## tetragonal Ag$_2$FeCuSb$_2$O$_8$ (P$\bar{4}$)
r2SCAN meta-GGA results
net magnetization: 0.4 μ_B/atom

## orthorhombic Ta$_6$VFe (Cmmm)
optPBE-vdW results
net magnetization: 0.0 μ_B/atom

## Ti2Co3Ni2Al3 (P4mm), +4.5% uniaxial strain along [100], other dimensions held
r2SCAN meta-GGA results
net magnetization: 0.3 μ_B/atom

## tetragonal Co$_8$Ag (I4/mmm)
DFT (PBEsol) results
net magnetization: 1.4 μ_B/atom

## monoclinic HfV$_2$SnS$_8$ (P2/m), spins alternating (001) planes
HSE06+D3(BJ) results
net magnetization: 0.0 μ_B/atom

## cubic CrZn$_3$Se$_4$ (P$\bar{4}$3m), spins alternating (111) planes
HSE06 hybrid DFT results
net magnetization: 0.0 μ_B/atom

## Co2AgAl3 (P3m1), on the lattice of Co2CuAl3
DFT-LDA results
net magnetization: 0.5 μ_B/atom

## tetragonal Sc$_2$CrAg (P4/mmm)
TM results
net magnetization: 0.5 μ_B/atom

## tetragonal Pb$_2$ZnReO$_6$ (I4/m)
DFT-LDA results
net magnetization: 0.0 μ_B/atom

## FrCrTe2 (R-3m), on the lattice of FrCrSe2
PBEsol+SOC results
net magnetization: 0.7 μ_B/atom

## hexagonal NiCo$_6$Ge (P$\bar{6}$m2)
LDA (VWN) results
net magnetization: 1.1 μ_B/atom

## rhombohedral Al$_2$VCr$_2$N$_5$ (R3m)
DFT (PBEsol) results
remark: doubtful
net magnetization: 0.4 μ_B/atom